Calculated properties

With DFT-r2SCAN, we obtain for FeGaAl (I4mm) (at 2 GPa) a mean atomic volume of 12 Å^3/atom.